Formula; Symmetry; Theory; Wavenumber of the lowest-lying optical phonon at the Brillouin zone centre (negative if imaginary) [cm⁻¹]
BaW2S6; C2/m; DFT (r2SCAN); 26.37